A (010) slab of Cd3 Se4 Te1 Zn2 (Imm2, No. 44) was studied in r2SCAN+rVV10, where its surface energy equals 0.5 J/m².
Within DFT (r2SCAN), the (11-20) surface of WSb6O12 (R-3) is found to have a surface energy of 0.1 J/m².